free-standing (101) slab of tetragonal (P42/nmc) HfO2 with 6 cation layers, indexed on a 3.6 × 3.6 × 5.2 Å cell, with 2 H2O taken up on each face, doped with 2 Gd for Hf and 1 O vacancy per 45 Å² cell, dopants in the outermost cation layer at the face with the lower vacuum level before doping
functional: one-shot HSE06 on r2SCAN+rVV10 orbitals and geometries
remark: not checked against measurements; includes the doped film's leaving its phase
E_sol (from bixbyite Gd2O3, releasing m-HfO2): -0.826 eV per Gd